Simulation summary

| crystal | space group | system | functional | remark | result |
|---|---|---|---|---|---|
| Si2N2O | Cmc2_1 | diffusion of interstitial Pd, path: the lowest for long-range travel along one line, charge +1 | r2SCAN | a rival form or path lies close; not checked against measurements | activation volume for migration (positive when the barrier increases with pressure) 5.5 Å3 |
| cubic Sc2O3 | Ia-3 | Zr migration by the vacancy mechanism, path: the lowest for long-range travel, on Sc's site, paired with a vacancy of Sc, charge -2 | r2SCAN | a rival form or path lies close; not checked against measurements | activation volume for migration (positive when the barrier increases with pressure) -4.4 Å3; biaxial strain sensitivity of the activation energy for migration, (001) plane, tension positive, signed minimum over orientations -95 meV/%; dE_m/dε for in-plane biaxial strain, (001) plane (ε > 0 in tension, max. over orientations) 183 meV/%; smallest signed change in migration barrier per unit tensile strain over all orientations, uniaxial stress along [110] -86 meV/%; max. dE_m/dε over orientations (uniaxial stress ∥ [110], tensile ε > 0) 142 meV/% |